According to HSE06 hybrid DFT, monoclinic MgTl2F8 (#12) has a calculated energy band gap of 4.30 eV.

According to r2SCAN+rVV10, Zr3TeBr7 (P3m1) has a density-of-states mass of conduction electrons of 5.1 mₑ, an effective density of states in the conduction band at 300 K of 2.9e+20 per cm³, a ΔE to next CB (same spin) of 0.23 eV, a hole mass of 8.4 mₑ, a hole DOS effective mass of 7.0 mₑ and a valence-band effective DOS at 300 K of 4.7e+20 per cm³.

According to r2SCAN meta-GGA, CaPdAu3 (Cmcm) has an absolute value of the nuclear quadrupole coupling constant of palladium of 109 MHz and a highest ν_NQR(Pd) of 29.0 MHz.

At the r2SCAN+rVV10 shifted to the HSE06 gap level, triclinic C10H14B2Cl4N2O4Pt (#2) shows a refractive index n (λ → ∞) of 1.78, an electronic dielectric constant of 3.18, a refractive index at a wavelength of 589 nm of 1.82, a Δn(λ → ∞) of 0.211, a birefringence at 589 nm of 0.228 and an Abbe number Vd of 27.

According to r2SCAN meta-GGA, BaMg4Si3 (P4/mmm) (remark: metallic, and in good metals electrons carry most of the heat) has a bulk modulus divided by modulus of rigidity of 1.16, a P-wave velocity VP of 6.42 km s⁻¹, a S-wave velocity VS of 4.07 km s⁻¹, an average sound velocity of 4.47 km s⁻¹, a TD of 469 K and a κph,min of 1.0 W/mK.

At the r2SCAN meta-GGA level, cubic YLaB12 (#225) shows a V/N of 10.0 Å³/atom.

According to r2SCAN+U, In2UMoO8 (Cmmm) has a largest local spin moment inside an integration sphere of 1.07 μ_B.

According to HSE06 hybrid DFT, tetragonal Bi2InAu4Sb (#139) has a calculated energy band gap of 0.00 eV.